Calculated properties

Crystal; Symmetry; System; Theory; Remark; Result
elemental tantalum (Ta); No. 229; potassium diffusing by the vacancy mechanism, substituting for Ta, as a complex with a vacant Ta site; RPBE on r²SCAN geometries; "not checked against measurements; may not be converged with the cell's size"; binding energy of the solute–vacancy pair (positive values mean binding) 1.59 eV
amorphous In-Ga-Zn oxide (In:Ga:Zn = 1:4:1); -; "In atom (bonded to 5 O; 3.83 Å from the defect) at interstitial H (charge -1; as a hydroxyl; nearest metals Ga at 2.4 Å, Ga at 2.5 Å, In at 2.5 Å, Ga at 3.3 Å and Ga at 3.5 Å)"; DFT (r2SCAN); "such values missed their lab check, which had only other elements; a learned potential made the glass; the structure isn't a minimum in HSE06; metals trap two of the electrons, and in HSE06 such forms are almost never as stable as charge +1; includes a lasting rearrangement of the glass"; "¹¹⁵In NQCC (C_Q) 176 MHz; electric field gradient asymmetry parameter 0.76"
gas-phase silylation reaction WO₂Cl₂ + SiH₂Cl₂ → WO₂(SiHCl₂)Cl + HCl; -; -; r²SCAN-D4//ωB97X-D3(BJ); not checked against measurements; H(products) − H(reactants) at 298 K 128.8 kJ mol⁻¹
cubic diamond (carbon); -; tin–hydrogen complex (Sn_C–Hᵢ), spin-polarized, total moment 0 μB at charge state +1 and 1 μB at charge state 0; HISS; "the pair isn't bound at some charges; such values missed their lab check"; "vertical PL energy, conduction band electron captured by the defect at q = +1 2.03 eV; vertical excitation energy from the defect level to the CBM, initial charge state 0 4.71 eV; E_em for hole capture at q = 0 (vertical, if radiative) 1.31 eV; vertical optical ionization energy, hole to the valence band, initial charge state +1 3.99 eV"
cubic yttrium sesquioxide; No. 206; zirconium–oxygen complex (Zr_Y–Oᵢ), charge -2, C1 symmetry, local vibrational mode: the 2nd highest of 2; PBEsol at r²SCAN's lattice; "its lab check passed, but had no case like this; may lie within the host's longitudinal optical band"; wave number within the harmonic approximation 605 1/cm
SiO2 on Si0.75Ge0.25(001) strained to Si; -; "Si atom (bonded to 3 O at 1.61 to 1.65 Å and 1 Si at 2.52 Å; 1.3 Å from the defect's centre; 5.6 Å into the amorphous SiO2 from the other interface) at an O vacancy (charge 0; 5.6 Å into the amorphous SiO2 from the interface) in a stack"; HSE06 ΔSCF; "atoms' shifts narrowly missed their lab check; one small model of the interface; the alloy is an ordered stand-in; the frozen core made Si's shifts 12% too large in test molecules; includes this model's interface dipole"; Si 2p XPS peak shift towards higher binding energy from the mean peak position inside defect-free Si₀.₇₅Ge₀.₂₅ 3.71 eV
anatase TiO₂(001) hydroxylated to 4.7 terminal OH groups/nm²; -; "surface Ti atom (bonded to 4 O, and to O of the adsorbate; 1.5 Å below the adsorbate-free surface's top heavy atom) beside reacted acetone (turned into C3H7O2 (with OH from the slab, on Ti)), adsorbate coverage of 0.78 per nm²"; PBEsol ΔSCF on r²SCAN+rVV10 geometries; "the real surface's full reconstruction is left out; its calibration, in a metal, may not carry over; other products may be lower; less sure for a transition metal in a compound"; Ti 2p3/2 binding energy (referenced to the vacuum level of the adsorbate-free surface, calibrated to one measured line) 462.71 eV
H₂SO₄-facilitated splitting of the Si–N linkage of Si(OH)₃-N(SiH₃)₂ (a molecular model of silicon nitride) by water in aqueous media; -; explicit solvation by 3 extra waters, 1 molar etchant in preassociated form, associative channel; PBE0-D3(BJ)/SMD//B3LYP-D4; this method missed its lab check; free energy of the product complex with respect to the isolated reactants at 25 °C -11.1 kJ mol⁻¹
Mo–O bond cleavage in MoO₂(OH)-OMoO₂OH (a cluster model of MoO₃) by F⁻ in aqueous solution; -; 1 M etchant, 6 more waters treated explicitly, bond from the metal to the incoming group forms first; LC-ωPBE-D3(BJ)/SMD//B3LYP-D4; "this method missed its lab check; no saddle was found, so a constrained structure stands in for it; includes the metal's uptake of water; the metal may hold too few waters; forms with a further bridge, which can be much lower, were left out"; ΔG‡(TS2) with respect to the separated reactants for Mo–O bond scission at 25 °C -26.7 kJ mol⁻¹
Ga-Zn-O in the amorphous phase (Ga:Zn at. ratio 1:5); -; O atom (bonded to 1 Ga and 3 Zn at 1.89 to 2.09 Å), defect-free, melt-quenched sample 4; r²SCAN with semicore states; "such values missed their lab check; a learned potential made the glass"; C_Q(¹⁷O) -0.91 MHz
VN; P-6m2; Cl trapped at a vacancy of V; DFT (r2SCAN); "not checked against measurements; the lowest interstitial has a host atom off its site, which may take a high barrier to reach; in the undisturbed crystal it would dissolve less, bind to vacancies much more strongly and perhaps move faster; the small cell strains the interstitial, raising its energy"; "log₁₀ c_v for 50% Cl trapping at 100 °C (c_v in vacancies per host atom) -49.0; log₁₀ c_v for 50% Cl trapping at 400 °C (c_v in vacancies per host atom) -27.5; log₁₀ c_v for 50% Cl trapping at 800 °C (c_v in vacancies per host atom) -17.5"
Si(100)-(2×1)-H phase with all dimers doubly occupied as H–Si–Si–H; -; "band of the C-C stretch of CH3 bonded to C (mixed with the skeletal bend at C bonded to three C and Hf; 2 modes per cell) at the reacting site after the step Si-H* + Hf(MeCp)2Me(OMe) → Si-Hf(MeCp)2(OMe)* + CH4, simulation cell of 1.2 nm²"; rev-vdW-DF2; the product may have lower forms; harmonic freq. (intensity-weighted avg.) 626 1/cm